{"compound": "cubic silver hexafluoroarsenate(V)", "space_group": "Fm-3m, No. 225", "method": "HSE06", "calculated least direct gap [eV]": 4.07}
{"compound": "hexagonal NiZr2P2", "space_group": "P63/mmc, No. 194", "method": "r2SCAN", "density [g/cm³]": 6.27, "energy above competing phases [meV/atom]": -45, "cohesive energy [eV/atom]": 5.98, "states at Fermi level [per eV per atom]": 0.15}
{"compound": "hexagonal Ga6FeSi2", "space_group": "P-62m, No. 189", "method": "r2SCAN", "calculated band gap [eV]": 0.0}
{"compound": "cubic gallium(III) nitride", "method": "r2SCAN", "relative energy of the rock-salt form [meV per atom]": 468}
{"compound": "tetragonal Mg2Cs3F7", "space_group": "I4/mmm, No. 139", "method": "r2SCAN", "energy of formation [eV per atom]": -3.4}
{"compound": "rhombohedral barium cyanamide", "observed": "BaCN2 (orthorhombic, Pn21a or Pnma): density = 3.11 g/cm³ (single crystal, X-ray density, X-ray diffraction)", "method": "r2SCAN", "density [g/cm³]": 3.68, "energy above competing phases [meV/atom]": 53, "cohesive energy [eV/atom]": 5.70}
{"compound": "orthorhombic Sr(OH)2·H2O", "space_group": "Pmc21, No. 26", "method": "HSE06", "calculated least direct gap [eV]": 6.36}
{"compound": "monoclinic Co4Fe5Ge", "space_group": "C2/m, No. 12", "method": "r2SCAN", "density [g/cm³]": 8.45, "energy above competing phases [meV/atom]": 13, "cohesive energy [eV/atom]": 4.79, "states at Fermi level [per eV per atom]": 0.30}